Computed values

## cubic Cu4HfMg (space group F-43m)
DFT-r2SCAN results
N(E) within ~0.2 eV of EF: 0.320 states/eV per atom

## orthorhombic AsBe2N3 (space group Cmc2_1)
PET-OMat-S (machine-learned potential) results
lowest q = 0 optical phonon frequency ν_opt (minus sign if imaginary): 204.4 cm^-1

## ScNiBi2 (space group P4/nmm), at 2 GPa
DFT-r2SCAN results
cell length a: 4.425 angstrom
unit cell dimension c: 8.886 angstrom
crystal density: 9.954 g/cm³
mean nearest-neighbour distance: 2.830 angstrom
shortest Ni–X distance (X in the first shell): 2.617 angstrom
longest Ni–neighbour distance in the first coordination sphere: 3.129 angstrom

## titanite-type CaGe2O5 (space group C2/c)
DFT-r2SCAN results
reciprocal of the direction-averaged inverse hole effective mass: 2.658 m_0
median energy of optical transitions: 10.62 eV

## monoclinic Cl6HPd (space group C2/m)
vdW-DF results
V/N: 24.2 Å³ per atom

## hexagonal TaTe2 (space group P6_3/mmc)
r2SCAN+rVV10 results
N(E) within ~0.4 eV of EF: 0.582 states/eV per atom

## Zr2Ni4GaSb (space group P-3m1)
DFT-PBEsol results
ΔHf: -0.62 eV per atom

## IrNi6AgAl8 (space group Cmmm)
PET-OMat-S (machine-learned potential) results
bulk modulus B: 156 GPa

## orthorhombic Se2Si, ε_biax = +3% in the (001) plane, all other strains zero
rev-vdW-DF2 results
theoretical direct band gap: 1.743 eV

## hexagonal CGe3Ti5 (space group P6_3/mcm)
MACE-MPA-0 (machine-learned potential) results
arithmetic mean of the Voigt and Reuss shear moduli: 91.01 GPa
E_Hill: 229.0 GPa
single-crystal elastic constant C11: 283.9 GPa
single-crystal elastic constant C12: 109.7 GPa
single-crystal elastic constant C13: 93.12 GPa
single-crystal elastic constant C33: 263.8 GPa

## NiMoF6 (space group R-3)
DFT-r2SCAN results
unit cell dimension c: 13.92 angstrom
crystal density: 4.429 g/cm³
mean nearest-neighbour distance: 1.963 angstrom

## monoclinic GaO4Os (space group P2_1/c), +1% (100) biaxial strain
DFT-PBEsol results
N(E) within ~0.4 eV of EF: 0.564 states/eV per atom
strain energy per atom: 2.502 meV/atom
average in-plane stress (tensile positive): 4.021 GPa

## dry ice (CO2), at 1 GPa
HSE06+D3 results
remark: doubtful
reciprocal of the direction-averaged inverse hole effective mass: 4.285 m_0

## TiPtS3Te (space group P3m1)
RPA@r2SCAN results
ΔHf: -0.87 eV per atom

## TiPdGe (space group Pnma), +1% uniaxial strain along [001]
DFT-PBEsol results
theoretical E_gap: 0.00 eV

## orthorhombic CuSn2Te3 (space group Immm), uniaxial strain ε = +3.6% along [100]
vdW-DF3-opt2 results
N(E) within ~0.2 eV of EF: 0.429 states/eV per atom